DFT results

Compound, Space group, Case, experimental value, Functional, Calculated band gap Eg [eV]
WVC₂ (tungsten vanadium carbide), Pmm2, -, -, r2SCAN-L, 0.00
chalcopyrite ZnGeAs₂, I-42d, -1% uniaxial strain along [100], "unstrained ZnGeAs2 (chalcopyrite, I-42d): band gap = 1.15 eV (at Γ)", DD-r2SCANH, 0.94
Au-Pd compound AuPd, I4₁/amd, on the lattice of AuCu, -, WC, 0.00
Ag-Cu-Au-Ga compound Ag₂CuAuGa₈, I4/mmm, -, -, HSE12s, 0.00
Ca-Ag compound CaAg₂, C2/m, -, -, HSE06, 0.00
ZnIr₂Se₄ (zinc iridium selenide), Fd-3m, -, -, SCAN0, 2.47
chalcopyrite-type ZnSiP₂, -, -, "band gap = 2.13 eV (chalcopyrite, 300 K, pseudodirect, undoped)", r2SCAN+D3(BJ)-ATM, 1.53
MoSbBi, I4/mmm, +1% biaxial strain in the (001) plane, -, HSE06+D3(BJ), 0.00